DFT results

Calculations on Zn$_{2}$SnSiP$_{4}$ (#82) with r²SCAN+rVV10 yield a magnetization M of 0.00 μB/atom.

With r2SCAN meta-GGA, we obtain for NaFe$_{2}$Ni (#63) a magnetization M of 0.00 μB/atom.

Calculations on Li6Nb7O14 (P63/m) with SCAN yield a magnetization M of 0.00 μB/atom.

With r2SCAN meta-GGA, we obtain for Fe$_{6}$Ge$_{2}$N (#139) a magnetization M of 0.00 μB/atom.